Simulation summary

When an isolated pair of neutral Re and Tl atoms (lowest electronic state found, relative to the separate atoms) is calculated with scalar-relativistic Hartree-Fock (remark: not checked against measurements), the interaction energy (0.45 Å apart) is 7981.5 eV, the interaction energy (0.5 Å apart) is 5545.5 eV, the interaction energy (0.6 Å apart) is 2860.0 eV, the interaction energy (0.7 Å apart) is 1594.5 eV, the interaction energy (0.8 Å apart) is 929.6 eV and the interaction energy (0.9 Å apart) is 561.2 eV.